{"formula": "GeBrI", "case": "nanosheet, 2L, θ = 180°, I atop Ge", "xc": "rev-vdW-DF2", "lattice constant a [Å]": 4.130, "mean distance to the nearest neighbour [Å]": 2.899, "height between the outermost atoms [Å]": 10.01, "spacing of the two layers' centres [Å]": 6.632}
{"formula": "Ga₂AlInN₂As₂", "sg": "#156", "case": "1/1 SL", "xc": "PBE", "density [g/cm³]": 5.178, "mean distance to the nearest neighbour [Å]": 2.175, "lattice constant a [Å]": 3.671, "lattice constant c [Å]": 12.62, "mean distance from Al to its nearest neighbour [Å]": 1.904, "mean distance from In to its nearest neighbour [Å]": 2.165}
{"formula": "AgAuYTlO4", "sg": "P3m1", "case": "1 + 1 superlattice", "xc": "BLYP", "remark": "doubtful", "density of states within about 0.4 eV of the Fermi level [states/eV per atom]": 0.096}
{"formula": "SiMoN₂", "sg": "#194", "xc": "SevenNet-0 (machine-learned potential)", "volume [Å³/atom]": 9.3}
{"formula": "VCrMo₂N₄", "sg": "#164", "case": "2/2 SL", "xc": "PBEsol", "remark": "doubtful", "volume [Å³/atom]": 9.0}
{"formula": "ZrTiS4", "sg": "P-3m1", "xc": "PBE+D3(BJ)", "energy of formation [eV/atom]": -1.52}
{"formula": "FeCoPdPtB₄", "sg": "#1", "case": "2/2 SL", "xc": "LDA", "energy of formation [eV/atom]": -0.27}
{"formula": "InGaSSe", "case": "nanosheet", "xc": "PBEsol+D3", "energy of formation [eV/atom]": -0.50}
{"formula": "Cs₂MgCdBr₆", "sg": "#187", "case": "2/2 SL", "xc": "PBEsol", "mean electron mass [m_e]": 0.38}
{"formula": "ZrAsBr", "case": "nanosheet, double layer, interlayer rotation 180°, As–As eclipsed across the interface", "xc": "PET-OMat-S+D3(BJ) (machine-learned potential)", "binding energy of the two layers [J/m²]": 0.333}
{"formula": "ordered PdGe₀.₅Si₀.₅", "sg": "#31", "xc": "PBEsol", "volume [Å³/atom]": 15.2}
{"formula": "GaS", "case": "nanosheet", "xc": "optB88-vdW", "remark": "doubtful: it includes the strain energy of another functional's geometry", "energy of formation [eV/atom]": -0.75}